Computed values

compound	symmetry	case	method	remark	electron affinity [eV]
CdHg2STe2	Imm2	(100) surface, 11.2 Å film	SCAN+rVV10	-	4.71
Cu2ZnBr4 (101)	I-42m, #121	d_slab = 14.9 Å	LDA	-	3.87
K2TeSe3	P21/c	(001) surface, 6.3 Å film	GGA-PBEsol	-	3.29
TiSnPtS6	Cm	sheet, 2 layers	r2SCAN+SOC	doubtful	5.31
LaCuO3 (010)	Pbcm, #57	d_slab = 12.6 Å	GGA-PBEsol	-	4.13
Cs2AgCl (001)	Cmcm, #63	d_slab = 9.8 Å	GGA-PBEsol	-	1.85
Zn3SSe2 (100)	I-4m2, #119	d_slab = 3.9 Å	HSE	-	2.95
Pb4CdS3Se2 (100)	I4mm, #107	d_slab = 8.4 Å	HSE	-	3.22